Sb4 cluster on H-terminated Si(111) (one H per top Si atom), most favorable adsorption geometry found, cluster unreacted with the surface by r²SCAN+rVV10 (remark: this method missed its lab check; rests on an intact structure that is metastable against reacting with the surface) => energy gain per atom on clustering of isolated adatoms (positive if clustering is favorable) 2.20 eV, detachment energy of one atom to an isolated adatom 3.70 eV, E_2 + E_2 − E_N (adsorbed clusters, N the total number of atoms) 3.35 eV
α-quartz SiO2 in P3221, N on O's site next to interstitial Cu, charge +1, spin 1/2, about C1 symmetry, nucleus: Cu with 1 N at 1.82 Å and 3 O at 1.93 to 2.31 Å, part of the defect and with the most spin by DD-PBE0 on HSE06 geometries => Voronoi spin population of the atom 0.798 electrons
peroxide defect formed by hole self-trapping (charge state +2) in amorphous In-Ga-Zn-O (In:Ga:Zn = 1:1:2), on atoms within a few Å of an O site at the VBM, initial O–Zn bond lengths 1.83, 1.91 and 1.92 Å, E_F at the CBM, relative to the pristine film by DD-PBE0 (remark: a learned potential made the glass; not checked against measurements, and a related check on crystals missed; one site in one model) => formation energy at charge +2 4.63 eV
wurtzite GaN in P63mc, O on N's site next to interstitial F, charge +1, spin 1/2, about C1 symmetry, nucleus: Ga with 4 N at 1.95 to 1.96 Å, 2.7 Å from the atom with the most spin by DD-PBE0 on HSE06 geometries (remark: this charge is never the stable one; the sign means little, as η is near 1) => C_Q(⁶⁹Ga) 2.73 MHz
breaking of the silicon-silicon bond in Si(SiH3)2(OH)-SiH3 (a molecular model of silicon) by liquid water, extra explicit H2O: 2, medium: pure water, mechanism: direct with no adduct by ωB97M-V/SMD//B3LYP-D4 (remark: this method missed its lab check) => ΔE_elec of the reactant complex vs. separated reactants -39.2 kJ mol⁻¹, electronic energy of the transition state relative to the separated reactants (Si-O forms, Si-Si breaks and 4 H transfers) 70.2 kJ/mol, electronic energy change from the isolated reactants to the product complex -116.3 kJ mol⁻¹
Ge in Fd-3m, Sb_Ge at the ISF on the (111) plane, charge state 0, with its electron or hole retained, as under heavy doping by PBEsol on rescaled r²SCAN geometries (VASP) (remark: not checked against measurements) => ΔE_seg (site adjacent to the fault plane, nearest position, negative = segregation favored) -0.065 eV
surface reaction CHNH_ads → CH_ads + NH_ads on CoSi2(111), Si termination by rev-vdW-DF2 (remark: this method missed its lab check) => activation energy from the adsorbed reactant 1.43 eV
ring opening of adsorbed cyclo[C(CC)CHCHCHCH] to CHCHCHCHCCC* on Mo(110) by optB88-vdW//rev-vdW-DF2 (remark: the same calculation in rev-vdW-DF2 missed its lab check) => activation energy from the adsorbed reactant 0.98 eV
non-crystalline InGaZnO4, O atom (bonded to 2 Ga and 1 Zn; 2.83 Å from the defect) at an O vacancy holding one H (charge -1; as H on metal; the missing O was bonded to 1 In and 3 Ga; nearest metals Ga at 2.0 Å, Ga at 2.2 Å, Ga at 2.5 Å, In at 2.5 Å and In at 2.9 Å) by HSE06 on r²SCAN geometries (remark: such values missed their lab check; a learned potential made the glass; metals trap two of the electrons, and in HSE06 such forms are almost never as stable as charge +1) => ¹⁷O quadrupole coupling C_Q (eQV_zz/h) 5.33 MHz
amorphous HfO2 with 6.7 OH per nm², reacted MeSO3H (split into CH3O3S (on Hf) and H (on O)), coverage 0.84 per nm² by r²SCAN on r²SCAN+rVV10 geometries (remark: one small patch, and a learned potential made the glass; other products may be lower) => vacuum level with the adsorbate relative to that of the adsorbate-free surface -0.18 eV
ZrO2 in the tetragonal P42/nmc structure with Ca replacing 3.12% of the cations, charge-balanced by vacancies on 1.56% of the O sites, epitaxially strained to the (111) plane of the polar phase at +2% biaxial strain, in its own lowest-energy orientation, single Zr31CaO63 SQS by r²SCAN+rVV10 (remark: not checked against measurements; the tetragonal cell is distorted, and is tetragonal only on average) => mean high-frequency relative permittivity 4.99
amorphous 4:1:1 indium-gallium-zinc oxide, O atom (bonded to 4 In; 3.38 Å from the defect) at interstitial H (charge -1; as H on metal; nearest metals In at 1.8 Å, In at 1.9 Å, Zn at 3.1 Å, In at 3.3 Å and Ga at 3.3 Å) by HSE06 on r²SCAN geometries (remark: such values missed their lab check; a learned potential made the glass; usually not the lowest form at this charge; the sign means little, as η is near 1) => ¹⁷O quadrupole coupling C_Q (eQV_zz/h) -2.52 MHz
the transition state for diffusion of H into the Ru(0001) surface, the most weakly bound atom of an adsorbed layer of 15.7 H atoms/nm² (9 per cell), with the others left on the surface, between its most stable site on the surface and that up to 2.15 Å deep by rev-vdW-DF2 => H vibrational frequency (lower of two transverse modes, frozen lattice) 1591 cm^-1, higher of the two H vibrational frequencies perpendicular to the path (host atoms fixed) 1593 cm^-1
amorphous In-Ga-Zn oxide (In:Ga:Zn = 5:1:6), O atom (neighbours Zn at 1.97 Å (which has 4 O), In at 2.15 Å (6 O), In at 2.17 Å (6 O); H at 2.26 Å; 2.26 Å from the defect) at interstitial H (charge 0; as H on metal; nearest metals Zn at 1.7 Å, In at 2.5 Å, Zn at 3.1 Å, In at 3.1 Å and In at 3.3 Å) by r²SCAN (remark: a learned potential made the glass; the structure isn't a minimum in HSE06; this form is never the stable one in HSE06) => N_s↑ − N_s↓ in the atom's PAW sphere 0.007 electrons, p component of the local spin magnetization in the PAW sphere 0.205 electrons
the reaction CH3CCH2* → CH3CCH* + H* on Si-terminated C54-TiSi2(111) by r²SCAN+rVV10//rev-vdW-DF2 (remark: the same calculation in rev-vdW-DF2 missed its lab check) => activation energy from the adsorbed reactant 0.69 eV
oxygen vacancy (V_O) in the vicinity of the Al2O3/Al0.25Ga0.75N(0001) interface, 3.2 Å inside the a-Al2O3 layer, measured from interface 2 with the N-face (000-1) of Al0.25Ga0.75N, site bonded to 3 Al atoms by TASK (remark: one site in one model; the same calculation in HSE06 missed its lab check) => ε(+1/0) − E_VBM, Al0.25Ga0.75N 3.22 eV
N4Si3, recoil event initiated on the silicon sublattice, β-Si3N4 structure, PKA coordinated by 4 N, 182-atom supercell, 0 K, recoil direction [-0.9 -0.1 1 -0.09], 56° from the direction to a bonded neighbor, impact parameter 1.3 Å with the N atom 3.0 Å ahead by r²SCAN molecular dynamics => maximum kinetic energy of any atom other than the PKA at a recoil energy of 11.9 eV 0.9 eV, maximum kinetic energy of any atom other than the PKA at a recoil energy of 14.3 eV 0.9 eV, maximum kinetic energy of any atom other than the PKA at a recoil energy of 17.2 eV 2.0 eV, maximum kinetic energy of any atom other than the PKA at a recoil energy of 20.6 eV 2.1 eV, maximum kinetic energy of any atom other than the PKA at a recoil energy of 24.8 eV 3.2 eV, maximum kinetic energy of any atom other than the PKA at a recoil energy of 29.7 eV 3.5 eV
EI fragmentation pathway InO + e⁻ → In⁺ + O + 2e⁻ (gas phase) by B2GP-PLYP-D3(BJ)//ωB97X-D3(BJ) (remark: not checked against measurements) => thermodynamic threshold energy at 0 K 9.02 eV
reaction Co(Cp)* + O* → Co(cyclo[CCHCHCHCH])* + OH* on Co(0001) by rev-vdW-DF2 (remark: this method puts whole depositions too far uphill) => ΔE_r (each adsorbed species calculated separately) 0.41 eV
adsorbed CHC on Cu(111) by rev-vdW-DF2 => q_ads (Bader) -0.63 e, ΔΦ_ads at an area of 0.9 nm² per adsorbate -0.28 eV, wavenumber of the stiffest harmonic adsorbate mode 3140 cm^-1
RhCl(CO)2 + Al → Rh(CO)2 + AlCl reaction with all species adsorbed on Rh(211) by harmonic transition-state theory on optB88-vdW//rev-vdW-DF2 (remark: the same calculation in rev-vdW-DF2 missed its lab check on barriers; a lower path, on which other bonds change too, may exist) => base-10 logarithm of the per-site forward rate constant in s⁻¹ at 200 °C and unit coverages 10.7, base-10 logarithm of the per-site forward rate constant in s⁻¹ at 300 °C and unit coverages 11.1, base-10 logarithm of the per-site forward rate constant in s⁻¹ at 400 °C and unit coverages 11.3, log10 of the site-normalized backward rate constant in s⁻¹ at unit coverages, 300 °C 6.6
La-doped polar orthorhombic Hf0.5Zr0.5O2 (Pca2₁) with La on 6.25% of cation sites and charge-compensating vacancies on 1.56% of O sites, epitaxially strained to the (111) plane of the polar phase at +3% biaxial strain, in its own lowest-energy orientation, single Hf15Zr15La2O63 SQS by r²SCAN (remark: not checked against measurements) => shortest axis of the pseudocubic unit cell 5.162 Å, median of the three pseudocubic lattice parameters 5.171 Å, largest of the three pseudocubic cell lengths 5.350 Å
reaction H2* → 2 H* on Al-terminated RuAl(100) precovered with 1.9 tmm per nm², 1.07 nm² cell, tmm: trimethylenemethane by optB88-vdW//rev-vdW-DF2 (remark: the same calculation in rev-vdW-DF2 missed its lab check on clean surfaces' barriers) => activation energy from the adsorbed reactant 0.85 eV, E_a of the reverse step, with the products adsorbed apart as the reference 1.25 eV, E_TS − E(gas-phase reactant) 0.76 eV, coverage-induced shift of the transition-state energy from its clean-surface value, both relative to the gas phase -0.10 eV
bare wz-ZnO(10-10) surface, reaction WF6 → WF5* + F* (dissociative adsorption), lateral cell area of 1.34 nm² by HSE06-D3(BJ)//r²SCAN+rVV10 (remark: r2SCAN+rVV10 missed its lab check on barriers) => activation energy with respect to the adsorbed reactant 0.31 eV, transition-state energy relative to the separated reactants -1.75 eV, E_a,rev 0.17 eV